Calculated properties

An Y-on-Hf substitution in Hf₂V₂C₃ (space group C2/m) (1 in 10) was studied in vdW-DF3-opt2 (remark: doubtful: it includes the strain energy of another functional's geometry), where its substitution energy equals 1.36 eV.

A B-on-In substitution in zinc-blende InAs (space group F4̄3m) (1 in 16) was studied in r²SCAN, where its substitution energy equals 1.98 eV.

Within SevenNet-l3i5 (machine-learned potential), an Al-on-Sn substitution in SnGe₂ (space group I4₁/amd) (1 in 10) is found to have a substitution energy of -0.14 eV.

A Sb-on-Sn substitution (next to 6 Se) in ordered Sn₀.₄Ge₀.₆S₀.₂Se₀.₈ (space group Cm) (1 in 6) was studied in PET-OMAD-S (machine-learned potential), where its substitution energy equals 0.72 eV.

A Sn-on-In substitution in YScInN₃ (space group Pmmn) (1 in 8) was studied in LDA (remark: doubtful: it includes the strain energy of another functional's geometry), where its substitution energy equals 0.87 eV.

A Mo-on-Ta substitution in ordered Ta₀.₅Nb₀.₅W₃ (space group P4/mmm) (1 in 4) was studied in MACE-MPA-0 (machine-learned potential), where its substitution energy equals 0.15 eV.

A Sn-on-vanadium substitution in AgNi₂VS₄ (space group P4̄2m) (1 in 4) was studied in GGA-PBEsol, where its substitution energy equals 4.52 eV.

Within HSE, a Ti-on-In substitution in β-W-type Nb₃In (1 in 8) is found to have a substitution energy of -0.50 eV.

A Ta-on-vanadium substitution in VWSn (space group I4/mmm) (1 in 10) was studied in PET-MAD-S 1.6 (machine-learned potential), where its substitution energy equals 0.30 eV.

A Se-on-N substitution in RuCd₂C₆N₆ (space group P3̄1m) (1 in 18) was studied in AM05 (remark: doubtful: it includes the strain energy of another functional's geometry), where its substitution energy equals 3.16 eV.

S substituting for B in AlB2-type MgB2 (space group P6/mmm) (1 in 48) was studied in r²SCAN+SOC, where its substitution energy equals -0.19 eV.

A Ti-on-Bi substitution (site 1 of 2) in Bi₃Se₄ (space group R3̄m) (1 in 12) was studied in LDA (remark: doubtful: it includes the strain energy of another functional's geometry), where its substitution energy equals -0.82 eV.

Fe substituting for Mo in β-MoB2 (space group R-3m) (1 in 8) was studied in mBEEF (remark: doubtful: it includes the strain energy of another functional's geometry), where its substitution energy equals 1.76 eV.

A Pt-on-Ir substitution in NiAs-type IrSb (1 in 24) was studied in optB86b-vdW (remark: doubtful: it includes the strain energy of another functional's geometry), where its substitution energy equals -0.49 eV.

Within GGA-PBEsol, a Pt-on-Au substitution (site 1 of 3) in La₂Au₄Al₃Si (space group P4̄m2) (1 in 16) is found to have a substitution energy of -0.62 eV.

Within HSE, a W-on-Zn substitution in hexagonal ZnSe (1 in 18) (remark: doubtful: it includes the strain energy of another functional's geometry) is found to have a substitution energy of 5.09 eV.

Within OFR2, S substituting for As (site 6 of 6) in GaAlBAs3 (space group Pm) (1 in 24) (remark: doubtful: it includes the strain energy of another functional's geometry) is found to have a substitution energy of 0.73 eV.

A Ta-on-Mo substitution (site 2 of 3) in ordered W₀.₂₅Mo₀.₇₅S₀.₅Se₁.₅ (space group Pm) (1 in 6) was studied in r²SCAN+rVV10, where its substitution energy equals -0.29 eV.

Within r²SCAN, a Pb-on-Sb substitution in Mn₂Ni₉Sb (space group P4/mmm) (1 in 4) (remark: doubtful) is found to have a substitution energy of 1.25 eV.

Within r²SCAN, a Si-on-Sn substitution in IrSn (space group P3̄m1) (1 in 18) is found to have a substitution energy of -0.76 eV.

Al substituting for Cd (site 2 of 2) in Cd3HgTe4 (space group I-42m) (1 in 15) was studied in LDA (remark: doubtful: it includes the strain energy of another functional's geometry), where its substitution energy equals 0.37 eV.

A Mo-on-vanadium substitution (site 2 of 4) in HfTa₃V₄C₈ (space group Pm) (1 in 8) was studied in GGA-PBEsol, where its substitution energy equals 0.97 eV.

A Bi-on-Ca substitution (site 3 of 3) in Ca₃Gd₄O₉ (space group R3) (1 in 6) was studied in HSE (remark: doubtful: it includes the strain energy of another functional's geometry), where its substitution energy equals 5.16 eV.

Within optB88-vdW, a N-on-S substitution (site 2 of 3) in ordered PtS₀.₇₅SeTe₀.₂₅ (space group P1) (1 in 6) (remark: doubtful: it includes the strain energy of another functional's geometry) is found to have a substitution energy of 3.53 eV.

Within r²SCAN, a Fe-on-Co substitution in CoPt₃ (space group I4/mmm) (1 in 8) is found to have a substitution energy of -0.60 eV.

Within r²SCAN, a Si-on-P substitution (site 2 of 3) in In₆P₃AsSb₂ (space group Pm) (1 in 6) is found to have a substitution energy of 1.44 eV.

Within PET-OMat-S (machine-learned potential), a Sn-on-In substitution (site 1 of 6) in ordered In₀.₇₅Al₀.₂₅N (space group P3m1) (1 in 18) is found to have a substitution energy of 0.09 eV.

Within PET-OMAD-S+D3(BJ) (machine-learned potential), a Sn-on-Bi substitution (site 2 of 2) in Bi₂SbSe₃ (space group P3̄m1) (1 in 12) is found to have a substitution energy of -0.25 eV.

Within r²SCAN+SOC, a Cd-on-Si substitution in beta1-Ni₃Si (1 in 8) is found to have a substitution energy of 2.75 eV.

Within r²SCAN, an Au-on-Cu substitution in Cu₂SnTe₃ (space group Cm) (1 in 10) is found to have a substitution energy of 0.28 eV.

Within GGA-PBEsol, an Al-on-B substitution in Mg₂Rh₅GaB₂ (space group P4/mbm) (1 in 8) is found to have a substitution energy of 1.04 eV.

A Hf-on-Zr substitution in AgFeZr₂F₁₁ (space group C2/m) (1 in 4) was studied in GGA-PBEsol, where its substitution energy equals -0.08 eV.